Calculated properties

| compound | symmetry | case | functional | surface energy [J/m2] |
|---|---|---|---|---|
| Cs$_2$Te | Pnma, no. 62 | (112) surface | r2SCAN+rVV10 | 0.32 |
| InZnPTe | R3m, no. 160 | (01$\bar{1}$8) surface | DFT-r2SCAN | 0.51 |